Simulation summary

Calculations on tetragonal (P42/nmc) Hf0.5Zr0.5O2 with Ga on 3.12% of the cation sites and F on 1.56% of the anion sites (stress-free, one quasi-random Zr16Hf15GaO63F cell) with LDA (remark: the same calculation in r2SCAN+rVV10 missed its lab check; functionals disagree widely) yield a tr(ε^S)/3 (static, relative) of 45.6, a lowest principal clamped static permittivity ε^S of 19.5, an intermediate principal component of the static permittivity tensor (clamped) of 57.0 and a largest principal static ε<sub>r</sub> at constant strain of 60.4.
Calculations on a N–vacancy defect pair (N<sub>O</sub>–V<sub>Sc</sub>) in cubic scandium(III) oxide (space group Ia-3) (charge +4, C1 symmetry, local vibrational mode: the 3rd highest of 5 found about its light atoms, mostly of atoms other than the defect's N) with RPBE at r²SCAN's lattice (remark: its lab check passed, but had no case like this) yield a harm. freq. of 1033 cm-1.
Calculations on an O vacancy (charge 0; 2.9 Å into the amorphous SiO2 from the interface; nearest its centre are Si at 1.2 Å, Si at 1.3 Å and O at 2.3 Å) in a stack of amorphous Al<sub>2</sub>O<sub>3</sub>/amorphous SiO<sub>2</sub> heterostructure with PBEsol on HSE06 geometries (remark: atoms' shifts narrowly missed their lab check; one small model of the interface) yield a defect-induced Si 2p core-level binding energy shift (initial-state approximation, single atom at 3.8 Å from the defect centre, higher-valued of 2 groups there) of 0.42 eV, a defect-induced initial-state O 1s core-level shift for one atom 3.8 Å from the defect center of 0.05 eV, a defect-induced initial-state Si 2p core-level shift for one atom 3.9 Å from the defect center of 0.22 eV, a defect-induced initial-state Si 2p core-level shift for one atom 4.0 Å from the defect center of 0.01 eV and a defect-induced initial-state O 1s core-level shift for one atom 4.0 Å from the defect center of -0.02 eV.
With HSE06 ΔSCF on r²SCAN geometries, we obtain for a Ga atom (neighbours O at 1.83, 1.83, 1.87, 1.97 and 2.32 Å; nearest metal Ga at 2.93 Å) in amorphous In-Ga oxide (In:Ga = 1:2) (defect-free, quenched sample 6) (remark: not checked against measurements; a learned potential made the glass) a Ga 2p core-level shift (CLS) from the mean Ga binding energy in the pristine film of 0.12 eV.
Calculations on a short-circuited TaN(111)/Hf<sub>0.5</sub>Zr<sub>0.5</sub>O<sub>2</sub>(001)/TaN(111) capacitor with a polar Pca2_1 film and Ta-terminated electrodes (N = 8 cation planes, ordered alloy, strained rock-salt TaN fitted to the film, atomically sharp single-domain model, polarization referenced to cubic fluorite, 1/2 O removed for every outermost cation at the top interface, polarization directed toward the top interface) with TASK on r²SCAN+rVV10 geometries (remark: the same calculation in HSE06 missed its lab check; an electrode reconstructed) yield an electron barrier Φ<sub>e</sub> at the interface with negative bound polarization charge of 1.23 eV, an electron barrier height for polarization directed toward the interface of 0.71 eV, a Φ<sub>p</sub> (P pointing away from the interface) of 4.10 eV and a depth of the valence-band maximum below the electrode Fermi level (P toward the interface) of 4.62 eV.
Calculations on a rutile TiO<sub>2</sub>/ZrO<sub>2</sub> (101) superlattice (2/2 cation-layer period, stress-free, P21/c symmetry, axes of the parent rutile cell) with PBEsol (remark: the same calculation in PBEsol on the r2SCAN+rVV10 structure missed its lab check) yield an optical dielectric constant ε<sub>opt</sub> (E ∥ a) of 5.75, an electronic dielectric constant ε<sub>∞</sub> along b of 5.99 and a clamped-ion dielectric constant in the c direction of 6.67.
With rev-vdW-DF2, we obtain for the reaction Si2H6* → SiH3SiH2* + H* on Si-terminated tetragonal MoSi2(112) precovered with 1.8 C6H6 per nm² (1.65 nm² cell) (remark: not checked against measurements; an adsorbed state may be short-lived) a reaction energy for separately adsorbed reactants and products of -0.72 eV.
With RPBE ΔSCF on r²SCAN+rVV10 geometries, we obtain for a Si atom (in BrSi; bonded to Br, and to 4 Co of the surface) of reacted SiBr4 (split into BrSi (on Co) and 3 × Br (on Co)) on bare Co(0001) (coverage 1.19 per nm²) (remark: its lab check passed, but had no case like this; other products may be lower) an E<sub>B</sub>(Si 2p3/2) (E<sub>F</sub> = 0, calibrated to one experimental line) of 99.61 eV.